Task: estimate the HSE06 ΔSCF result for an O atom (bonded to 2 Si at 1.62 Å with an angle of 132°; 3.3 Å from the defect's centre; 2.4 Å into the amorphous SiO2 from the interface) at a Si dangling bond (backed by three Si, a centre of the Pb family) with added F (charge 0; 0.1 Å into the Si0.75Ge0.25 from the interface) in a stack of SiO$_{2}$ on strained Si$_{0.75}$Ge$_{0.25}$(110) lattice-matched in plane to Si (remark: atoms' shifts narrowly missed their lab check; one small model of the interface).
Answer: ΔBE (O 1s, same atom, with defect minus without) -0.08 eV

Task: estimate the PBEsol ΔSCF on r2SCAN+rVV10 geometries result for an O atom (in C3NiO3; bonded to C; one of 3 alike) of the adsorbed product of the step Ni(CO)4 → Ni(CO)3* + CO on α-cristobalite SiO2(101) with 4.9 single silanols per nm² (coverage 0.61 per nm²) (remark: not checked against measurements; the product may have lower forms).
Answer: E$_{B}$(O 1s) − E$_{B}$(O 1s, O bonded to C in Ni(CO)$_{4}$ gas) -1.09 eV

Q: What does HSE06 ΔSCF on r2SCAN geometries give for an O atom (neighbours Ga at 1.90 Å (which has 4 O), Ga at 1.90 Å (4 O), Zn at 2.00 Å (4 O), Zn at 2.15 Å (4 O)) in amorphous In-Ga-Zn oxide (In:Ga:Zn = 2:3:1) (defect-free, quenched sample 8) (remark: not checked against measurements; a learned potential made the glass)?
A: The O 1s core-level shift (CLS) from the mean O binding energy in the pristine film is 0.87 eV.

Q: What does r2SCAN ΔSCF on r2SCAN+rVV10 geometries give for an O atom (in C5H7O2; bonded to C, and to Hf of the surface; one of 2 alike) of reacted acetylacetone (enol) (split into C5H7O2 (on Hf) and H (on O)) on pristine am-HfO$_{2}$ surface (surface concentration Γ = 0.84 nm⁻²) (remark: not checked against measurements; one small patch, and a learned potential made the glass; other products may be lower)?
A: The ΔBE(O 1s) relative to gas-phase acacH (O bonded to C) is 0.40 eV, the initial-state part of the O 1s shift (relative to O bonded to C in gaseous Hacac) is 1.69 eV and the ΔE$_{FS}$, final-state contribution to the O 1s BE shift relative to O bonded to C in gaseous acacH is -1.29 eV.

Task: estimate the HSE06 ΔSCF on r2SCAN geometries result for Hf on Y's site next to a vacancy of Y in cubic Y2O3 in Ia-3 (charge -2, on the Y site with 6 O at 2.28 Å and the Y site with 6 O at 2.25 to 2.33 Å, atom: O with 1 Hf at 2.07 Å, 2 Y at 2.18 to 2.19 Å and 1 O at 2.69 Å, 2.1 Å from the defect) (remark: such values missed their lab check).
Answer: ΔE$_{B}$(O 1s) relative to the perfect crystal -0.79 eV

Task: estimate the r2SCAN ΔSCF on HSE06 geometries result for an O atom (bonded to 1 H at 0.98 Å, 1 Si at 1.68 Å and 1 Hf at 2.33 Å; bonded to the added H; 1.5 Å into the amorphous SiO2 from the interface) at an O vacancy with added 2 H (charge +4; 0.1 Å into the amorphous SiO2 from the interface) in a stack of amorphous SiO$_{2}$ with a monoclinic HfO$_{2}$(001) overlayer (remark: atoms' shifts narrowly missed their lab check; one small model of the interface; the passivant doesn't stay bonded at the defect).
Answer: ΔBE (O 1s, same atom, with defect minus without) 4.15 eV

Q: What does r2SCAN ΔSCF on HSE06 geometries give for an added O atom (bonded to 1 Ga at 1.88 Å and 2 In at 2.15 to 2.16 Å; 6.4 Å into the amorphous InGaZnO4 from the interface) at interstitial O (charge -2; 6.4 Å into the amorphous InGaZnO4 from the interface) in a stack of a-Al$_{2}$O$_{3}$/a-InGaZnO$_{4}$ stack (remark: atoms' shifts narrowly missed their lab check; one small model of the interface; includes a wider rearrangement of the stack)?
A: The E$_{B}$ − ⟨E$_{B}$⟩ for O 1s (average taken inside the amorphous InGaZnO$_{4}$ without the defect) is -1.30 eV.

Task: estimate the LAK ΔSCF on r2SCAN geometries result for an O atom (neighbours Ga at 1.79 Å (which has 4 O), Ga at 1.88 Å (5 O), Ga at 2.21 Å (5 O); 3.57 Å from the defect) at an O vacancy (charge +2; the missing O was bonded to 1 In, 2 Ga and 1 Zn; nearest metals In at 2.4 Å, Ga at 2.5 Å, Zn at 2.7 Å, Ga at 2.8 Å and Zn at 3.2 Å) in amorphous oxide with a metal composition of In:Ga:Zn = 1:4:1 (remark: not checked against measurements; a learned potential made the glass; includes a lasting rearrangement of the glass; without the cell's charged background, about 0.2 eV higher per unit of positive charge).
Answer: O 1s core-level shift (CLS) from the mean O binding energy in the pristine film -0.43 eV

Q: What does LAK ΔSCF on r2SCAN geometries give for an O atom (neighbours Ga at 1.85 Å (which has 5 O), Ga at 2.02 Å (5 O), In at 2.19 Å (6 O), In at 2.31 Å (6 O)) in amorphous In-Ga-O with In:Ga = 1:1 (melt-quench model no. 8, without defects) (remark: not checked against measurements; a learned potential made the glass)?
A: The O 1s core-level shift (CLS) from the mean O binding energy in the pristine film is -0.03 eV.

Task: estimate the HSE06 ΔSCF on r2SCAN geometries result for an O atom (of a hydroxyl; neighbours Ga at 1.82 Å (which has 4 O), Ga at 2.04 Å (4 O); H at 0.979 Å; 0.98 Å from the defect) at interstitial H (charge -1; as a hydroxyl; nearest metals Ga at 2.4 Å, Ga at 2.6 Å, Ga at 3.0 Å, Ga at 3.4 Å and Ga at 3.4 Å) in amorphous Ga$_{2}$O$_{3}$ (a-Ga$_{2}$O$_{3}$) (remark: a learned potential made the glass; metals trap two of the electrons; includes a lasting rearrangement of the glass; without the cell's charged background, about 0.2 eV higher per unit of positive charge).
Answer: O 1s core-level shift (CLS) from the mean O binding energy in the pristine film 1.00 eV